Simulation summary

[r²SCAN+rVV10] fluorinated anatase TiO2(101) (F_term = 5.2 nm⁻², F_br = 5.2 nm⁻²) after exchanging 1.7 O nm⁻² for 2 F each, 1.16 nm² cell (remark: a rebuilt layer, which a real surface needn't reach; from a provisional projection): mean F-Ti ICOHP for added F bonded to 2 Ti = -3.26 eV, mean ICOBI per F–Ti bond, added F with 2 Ti neighbours = 0.40